Computed values

gas-phase reaction Ti(NEt2)4 + HF → TiF(NEt2)3 + HNEt2; PBE0-D3(BJ) (remark: not checked against measurements; the reactants first form a complex; the barrier from the reactants' complex may be much higher); activation enthalpy at 298 K (one step, from separated reactants) -44.4 kJ/mol; activation entropy at 298 K and 1 bar (one step, from separated reactants) -170 J/(mol K)
gas-phase reaction La(iPr-fmd)3 + NH3 → La(NH2)(iPr-fmd)2 + HiPr-fmd, iPr-fmd: N,N'-diisopropylformamidinato; PBE0-D3(BJ) (remark: not checked against measurements; the saddle lies below the separated products; the barrier from the reactants' complex may be much higher); activation enthalpy at 298 K (one step, from separated reactants) -5.1 kJ/mol; activation entropy at 298 K and 1 bar (one step, from separated reactants) -159 J/(mol K)